formula	symmetry	method	remark	mixing energy relative to Co2Cu3 and Ni2Cu3 in the Immm structure [meV per atom]
CoNiCu3	Imm2	DFT-HSE06	doubtful: it includes the strain energy of another functional's geometry	-23.00